Within r²SCAN, an O atom (bonded to 1 In and 2 Ga; 2.86 Å from the defect) at interstitial H (charge -1; as H on metal; nearest metals Ga at 1.7 Å, Zn at 1.8 Å, Ga at 2.9 Å, Zn at 2.9 Å and Ga at 3.2 Å) in amorphous InGaZnO4 (remark: such values missed their lab check; a learned potential made the glass; usually not the lowest form at this charge) is found to have a quadrupole coupling C_Q of ¹⁷O of 5.04 MHz and a field-gradient asymmetry η of 0.27.